Computed values

MACE-MPA-0 (machine-learned potential) run on As5 Br1 W3 (space group Cm), far configuration finished: defect pairing energy (negative when pairing is favourable) = -0.208 eV
GGA-PBEsol run on C1 Cs6 P5 Pt3 (space group P1), closely spaced dopants finished: defect pairing energy (negative when pairing is favourable) = -1.994 eV
PET-OMAD-S (machine-learned potential) run on Ag5 O9 Sc1 (space group P1), far configuration finished: defect pairing energy (negative when pairing is favourable) = -0.178 eV
SCAN+rVV10 run on Bi1 Hg5 Te6 (space group P1), closely spaced dopants (remark: doubtful: it includes the strain energy of another functional's geometry) finished: defect pairing energy (negative when pairing is favourable) = -0.303 eV
vdW-DF run on Cd8 Lu1 S9 (space group Cm), pair arrangement: intermediate (remark: doubtful: it includes the strain energy of another functional's geometry) finished: defect pairing energy (negative when pairing is favourable) = 0.352 eV
optB88-vdW run on S7 Se4 Sn2 Te1 W4 (space group P1), closely spaced dopants (remark: doubtful: it includes the strain energy of another functional's geometry) finished: defect pairing energy (negative when pairing is favourable) = 0.656 eV
SevenNet-l3i5 (machine-learned potential) run on Sc4Cu4PO7 (space group Cm), close pair (remark: doubtful: the cells may differ in a second way, such as a distortion that only some of them made, so their differences needn't come from the stated change) finished: defect pairing energy (negative when pairing is favourable) = -2.029 eV
r2SCAN meta-GGA run on Nb7B6S (space group P-1), far pair (remark: doubtful) finished: defect pairing energy (negative when pairing is favourable) = 0.131 eV
SevenNet-0 (machine-learned potential) run on Al1 Ca2 Sc2 Zn7 (space group P2_1), pair arrangement: intermediate finished: defect pairing energy (negative when pairing is favourable) = 0.005 eV
SOGGA run on Ga1 Ge10 Si6 Sn7 (space group P1), closely spaced dopants (remark: doubtful: it includes the strain energy of another functional's geometry) finished: defect pairing energy (negative when pairing is favourable) = 0.197 eV
HSE06 hybrid DFT run on Ga25 Hf9 In2 (space group C2/m), closely spaced dopants (remark: doubtful: it includes the strain energy of another functional's geometry) finished: defect pairing energy (negative when pairing is favourable) = -0.007 eV
r2SCAN meta-GGA run on Ag13 O24 S2 Sc13 (space group P-1), far configuration finished: defect pairing energy (negative when pairing is favourable) = -0.379 eV
PET-OMAD-S (machine-learned potential) run on Al1 As9 In8 (space group Cm), pair arrangement: intermediate finished: defect pairing energy (negative when pairing is favourable) = -0.041 eV
HSE06 hybrid DFT run on Cd7 Mg1 Se4 Te4 (space group Cm), pair arrangement: intermediate (remark: doubtful: the cells may differ in a second way, such as a distortion that only some of them made, so their differences needn't come from the stated change) finished: defect pairing energy (negative when pairing is favourable) = 0.099 eV
SG4 run on Ba2 O6 S1 Si2 Zn1 (space group P1), pair arrangement: intermediate (remark: doubtful: it includes the strain energy of another functional's geometry) finished: defect pairing energy (negative when pairing is favourable) = -0.052 eV
r2SCAN meta-GGA run on Al9 Ga13 In2 N15 P9 (space group Cm), pair arrangement: intermediate (remark: doubtful: the cells may differ in a second way, such as a distortion that only some of them made, so their differences needn't come from the stated change) finished: defect pairing energy (negative when pairing is favourable) = -1.582 eV
HSE06+D3(BJ) run on Cl1 Re3 S11 Ta3 (space group P-1), far configuration (remark: doubtful: it includes the strain energy of another functional's geometry) finished: defect pairing energy (negative when pairing is favourable) = 0.129 eV
vdW-DF run on Mg2Pb4Se5I (space group P3m1), far pair (remark: doubtful: the cells may differ in a second way, such as a distortion that only some of them made, so their differences needn't come from the stated change) finished: defect pairing energy (negative when pairing is favourable) = -0.253 eV
MS-PBEl run on Br1 Nb2 Pt2 S7 (space group P3m1), pair arrangement: intermediate (remark: doubtful: it includes the strain energy of another functional's geometry) finished: defect pairing energy (negative when pairing is favourable) = 1.311 eV
MACE-MPA-0+D3(BJ) (machine-learned potential) run on Ga5 Nb1 Se9 (space group P1), pair arrangement: intermediate finished: defect pairing energy (negative when pairing is favourable) = 0.470 eV
MACE-MPA-0 (machine-learned potential) run on Co4 Ge1 Ta7 (space group Cm), pair arrangement: intermediate finished: defect pairing energy (negative when pairing is favourable) = -0.240 eV
rev-vdW-DF2 run on Ca3Zr3Te3S2O16 (space group P1), middle pair (remark: doubtful: it includes the strain energy of another functional's geometry) finished: defect pairing energy (negative when pairing is favourable) = -0.080 eV
r2SCAN meta-GGA run on Al8 Co7 Ti1 (space group I4/mmm), closely spaced dopants (remark: doubtful: the reference from which the result counts may be unsound) finished: defect pairing energy (negative when pairing is favourable) = 0.354 eV
HSE06 hybrid DFT run on Al3 As9 Ga1 In5 (space group P1), pair arrangement: intermediate (remark: doubtful: the reference from which the result counts may be unsound) finished: defect pairing energy (negative when pairing is favourable) = 0.086 eV